According to HSE06 on r2SCAN geometries, a Zn atom (bonded to 4 O; 3.29 Å from the defect) at interstitial H (charge -1; as a hydroxyl; nearest metals Zn at 2.5 Å, Zn at 2.6 Å, Zn at 2.7 Å, Zn at 2.8 Å and Zn at 2.9 Å) in amorphous Ga-Zn oxide (Ga:Zn = 1:5) (remark: such values missed their lab check; a learned potential made the glass; metals trap two of the electrons, and in HSE06 such forms are almost never as stable as charge +1; includes a lasting rearrangement of the glass) has a C_Q (e²qQ/h) of ⁶⁷Zn of -16.1 MHz.